{"compound": "IrPtSi2", "space_group": "Pmn21", "method": "MACE-MPA-0 (machine-learned potential)", "lowest optical phonon at the zone centre (negative if imaginary) [cm⁻¹]": 52.84}